{"compound": "Cs4Pt2S2TeSe", "space_group": "Cm", "system": "at 2 GPa", "method": "r²SCAN", "static permittivity": 8.7}
{"compound": "tetragonal In1 N5 Sc4", "space_group": "#87", "method": "GGA-PBEsol", "remark": "without LO-TO splitting", "top optical phonon [cm⁻¹]": 549}
{"compound": "CoInSi", "space_group": "P21/m", "system": "+1% biaxial strain in the (010) plane", "method": "HSE", "density of states within about 0.2 eV of the Fermi level [states/eV per atom]": 0.412, "energy relative to the unstrained cell [meV/atom]": 1.776, "mean in-plane stress, positive in tension [GPa]": 1.853}
{"compound": "tetragonal Ag1 Pt2 Ta1", "space_group": "#139", "system": "with the lattice vectors of HfPt2Ag", "method": "BEEF-vdW", "theoretical band gap [eV]": 0.00}